First-principles data

Compound	System	Functional	Remark	Zn 1s BE shift (initial state only) vs. mean Zn BE of the defect-free film [eV]	Initial-state zinc 1s core-electron binding energy minus that of the same atom without the defect [eV]
non-crystalline InGaZnO4	Zn atom (bonded to 5 O; 2.69 Å from the defect) at interstitial H (charge +1; as a hydroxyl; nearest metals Ga at 2.4 Å, Zn at 2.5 Å, Zn at 2.7 Å, Zn at 2.8 Å and Ga at 3.0 Å)	r2SCAN	not checked against measurements; a learned potential made the glass; without the cell's charged background, about 0.2 eV higher per unit of positive charge; with the core hole its sign may differ	-0.21	0.33